DFT results

Al3Fe5O12 [P1, triclinic] by r2SCAN -> magnetization M 0.25 Bohr magnetons per atom
Cr2F6V [P42/mnm, tetragonal] by r2SCAN+U+rVV10 (remark: the magnetic order is undecided) -> magnetization M 0.33 Bohr magnetons per atom
MnFeF5 [P4/n] by r2SCAN+U -> magnetization M 0.00 Bohr magnetons per atom
AsPSiZn [I212121, orthorhombic] by r2SCANh -> magnetization M 0.00 Bohr magnetons per atom
NiSi2 [Fm-3m, cubic] by r2SCAN+rVV10 -> magnetization M 0.00 Bohr magnetons per atom
BiCl6Tl3 [P42/mmc, tetragonal] by PBE -> magnetization M 0.00 Bohr magnetons per atom
PrZn [Cmcm, orthorhombic] by PBE (remark: 4f moments left out) -> magnetization M 0.00 Bohr magnetons per atom
Zr6H7 [R3m] by r2SCAN -> magnetization M 0.08 Bohr magnetons per atom
Ca5CdPb3 [P63/mcm, hexagonal] by r2SCAN -> magnetization M 0.00 Bohr magnetons per atom
AlBrS2Zn [P3m1, trigonal] by r2SCAN+rVV10 -> magnetization M 0.00 Bohr magnetons per atom
FeGe2InO7 [C2, monoclinic] by r2SCAN+U -> magnetization M 0.00 Bohr magnetons per atom
Br6Na2Pd [R-3, rhombohedral] by r2SCAN+rVV10 -> magnetization M 0.00 Bohr magnetons per atom